Within WC, Sr2LaTaO6 (C2/m) is found to have a V/N of 15.0 Å³/atom.